Computed values

At the HSE06 hybrid DFT level, Ruddlesden–Popper O10Sr4Ti3 shows a theoretical minimum direct energy gap of 3.73 eV, a mass per unit volume of 5.10 g/cm³ and a decomposition energy ΔE_d (compound minus competing phases) of -1 meV atom⁻¹. At the r2SCAN meta-GGA level, CsRe(PO4)2 (P-3) shows an average volume per atom of 16 Å3/atom.